We ran r2SCAN+DMFT at 600 K with a fixed double counting on L12 Fe₃Ge (double counting: fixed, kelvin: 600, wavelength: 300) and found that its 300 nm optical reflectivity within DMFT is 47 %, its DMFT-calculated linear absorption coefficient for 300 nm light is 105.3 per μm, its DMFT optical spectral weight below 0.5 eV relative to band theory is 58 %, its solar absorptance α_s of the smooth metallic surface (DMFT) is 39 % and its light transmittance τ_v (metal film, thickness 10 nm, DMFT) is 22 %.